Simulation summary

formula	space group	case	functional	remark	result	observed
cubic Ti3AlC4	No. 221	-	r2SCAN meta-GGA	-	incompressibility 246 GPa	-
hexagonal antiperovskite Ba3SbN	No. 194	-	derived from AMSET without the carriers' screening of phonons (r2SCAN's bands fitted to HSE06's, with spin-orbit coupling), and from the phonons' Boltzmann equation (r2SCAN+rVV10)	-	p-type zT_max at 900 K with κ_lat extrapolated from 300 K 0.55	-
alpha-CuVO3	No. 148	-	r2SCAN meta-GGA	-	volume per atom 11.0 Å^3/atom	-
orthorhombic AlSiCN	No. 31	temperature: 900, bands: hse06, carriers: holes, doping: 19	derived from AMSET without the carriers' screening of phonons (r2SCAN's bands fitted to HSE06's, with spin-orbit coupling), and from the phonons' Boltzmann equation (r2SCAN+rVV10)	-	p-type zT_max at 900 K with κ_lat extrapolated from 300 K 0.0099	-
orthorhombic YScSe3	No. 63	-	r2SCAN+rVV10	-	modulus of elasticity in shear 35 GPa; Young's modulus 90 GPa	-
hexagonal V2RuN	No. 194	-	DFT (PBEsol)	-	ωln 27.3 meV; λL (clean limit) 51 nm; intrinsic coherence length ξ0 350 nm; superconducting gap variation over the Fermi surface 41 %; twice the first moment of the Eliashberg function α²F(ω) 527 meV²	-
trigonal MgGeTeO6	No. 163	-	HSE06 hybrid DFT	-	calculated smallest direct band-gap energy Eg,dir 4.88 eV	-
tetragonal Be2GeSiN4 (112) surface	No. 82	-	r2SCAN+rVV10	may be polar	surface formation energy 3.36 J/m²	-
Ta3SiN4	Pm-3m	-	r2SCAN meta-GGA	-	ρ 12.29 g/cm^3; signed distance to the hull of all other phases (positive above) 782 meV/atom; cohesive energy 6.49 eV per atom; total DOS at the Fermi energy 0.37 per eV per atom	-
Rb2S	Pnma	(010) surface	r2SCAN+rVV10	-	surface formation energy 0.36 J/m²	-
wolframite-type MgWO4	No. 13	-	r2SCAN meta-GGA	without LO-TO splitting	highest Γ-point phonon frequency 921 1/cm	highest zone-centre phonon 916.8 cm⁻¹ (wolframite, 298 K, highest Raman-active mode, Ag; infrared modes not listed, Raman spectroscopy)
Ga2GeTe	I-42d	-	r2SCAN meta-GGA	-	EPC constant λ at a p-type doping level of 0.05 holes/atom (r2SCAN) 0.284; r2SCAN logarithmically averaged phonon energy ħω_log at a doping of 0.05 holes per atom 14.1 meV; Tc (anisotropic, r2SCAN, 0.05 holes/atom) 0.0 K; r2SCAN superconducting transition temperature at a doping of 0.05 holes per atom 0.0 K	-